Computed values

formula	system	theory	remark	result
amorphous In-Zn oxide (In:Zn = 1:3)	Zn atom (bonded to 4 O; 2.88 Å from the defect) at interstitial H (charge -1; as H on metal; nearest metals Zn at 1.7 Å, Zn at 1.7 Å, Zn at 2.9 Å, In at 2.9 Å and Zn at 3.1 Å)	r²SCAN	such values missed their lab check; a learned potential made the glass; usually not the lowest form at this charge	C_Q(⁶⁷Zn) -19.7 MHz; asymmetry parameter of the nuclear quadrupole interaction 0.67
am-InGaZnO4	Zn atom (bonded to 4 O; to 5 O without the defect; 3.99 Å from the defect) at interstitial H (charge -1; as H on metal; nearest metals Ga at 1.6 Å, Zn at 1.8 Å, Zn at 2.9 Å, Zn at 3.2 Å and Zn at 3.3 Å)	HSE06 on r²SCAN geometries	such values missed their lab check; a learned potential made the glass; the structure isn't a minimum in HSE06; usually not the lowest form at this charge	C_Q(⁶⁷Zn) 19.4 MHz
In-Ga-Zn oxide (amorphous, 1:3:6 metal atomic ratio)	Zn atom (bonded to 4 O; 2.54 Å from the defect) at an O vacancy (charge +2; the missing O was bonded to 1 Ga and 3 Zn; nearest metals Zn at 2.1 Å, Ga at 2.3 Å, Zn at 2.5 Å, Zn at 2.6 Å and Zn at 3.1 Å)	HSE06 on r²SCAN geometries	such values missed their lab check; a learned potential made the glass; includes a lasting rearrangement of the glass	C_Q(⁶⁷Zn) 31.8 MHz
amorphous In-Ga-Zn oxide (In:Ga:Zn = 4:2:3)	Zn atom (bonded to 4 O; 3.68 Å from the defect) at an O vacancy holding one H (charge +1; as H on metal; the missing O was bonded to 1 In, 1 Ga and 1 Zn; nearest metals Ga at 1.9 Å, Zn at 2.3 Å, In at 2.6 Å, Zn at 3.0 Å and In at 3.5 Å)	HSE06 on r²SCAN geometries	such values missed their lab check; a learned potential made the glass	C_Q(⁶⁷Zn) 28.7 MHz
non-crystalline In-Zn oxide of metal composition In:Zn = 1:1	Zn atom (bonded to 4 O; 2.87 Å from the defect) at an O vacancy holding one H (charge -1; as H on metal; the missing O was bonded to 3 In and 1 Zn; nearest metals In at 1.7 Å, In at 2.3 Å, In at 2.5 Å, In at 2.5 Å and Zn at 3.5 Å)	HSE06 on r²SCAN geometries	such values missed their lab check; a learned potential made the glass; it may ionize in a larger cell; metals trap two of the electrons, and in HSE06 such forms are almost never as stable as charge +1	C_Q(⁶⁷Zn) 29.4 MHz
In-Ga-Zn oxide (amorphous, 1:3:2 metal atomic ratio)	Zn atom (bonded to 4 O; 2.50 Å from the defect) at interstitial H (charge +1; as a hydroxyl; nearest metals Zn at 2.5 Å, In at 2.7 Å, Zn at 2.8 Å, Ga at 3.0 Å and Zn at 3.0 Å)	LAK on r²SCAN geometries	such values missed their lab check; a learned potential made the glass	C_Q(⁶⁷Zn) -17.5 MHz
In-Ga-Zn oxide (amorphous, 1:1:2 metal atomic ratio)	Zn atom (bonded to 4 O; 3.29 Å from the defect) at interstitial H (charge -1; as a hydroxyl; nearest metals In at 2.5 Å, In at 2.6 Å, In at 2.8 Å, Zn at 2.8 Å and Ga at 3.0 Å)	HSE06 on r²SCAN geometries	such values missed their lab check; a learned potential made the glass; metals trap two of the electrons, and in HSE06 such forms are almost never as stable as charge +1; includes a lasting rearrangement of the glass; the sign means little, as η is near 1	C_Q(⁶⁷Zn) -43.8 MHz
In-Ga-Zn oxide (amorphous, 2:1:1 metal atomic ratio)	Zn atom (bonded to 4 O at 1.93 to 2.16 Å), defect-free, quenched sample 7	HSE06 on r²SCAN geometries	such values missed their lab check; a learned potential made the glass	C_Q(⁶⁷Zn) 24.8 MHz
In-Ga-Zn oxide (amorphous, 3:1:2 metal atomic ratio)	Zn atom (bonded to 4 O at 1.95 to 2.04 Å), defect-free, quenched sample 5	HSE06 on r²SCAN geometries	such values missed their lab check; a learned potential made the glass	C_Q(⁶⁷Zn) 13.5 MHz
In-Ga-Zn oxide (amorphous, 1:1:4 metal atomic ratio)	Zn atom (bonded to 6 O; 3.29 Å from the defect) at an O vacancy (charge 0; the missing O was bonded to 1 In and 3 Zn; nearest metals Zn at 1.5 Å, Zn at 1.7 Å, Zn at 1.8 Å, In at 2.3 Å and Zn at 3.3 Å)	HSE06 on r²SCAN geometries	such values missed their lab check; a learned potential made the glass	C_Q(⁶⁷Zn) 13.9 MHz
amorphous In-Ga-Zn oxide (In:Ga:Zn = 2:3:1)	Zn atom (bonded to 4 O at 1.86 to 2.08 Å), defect-free, quenched sample 2	r²SCAN with semicore states	such values missed their lab check; a learned potential made the glass	C_Q(⁶⁷Zn) -30.3 MHz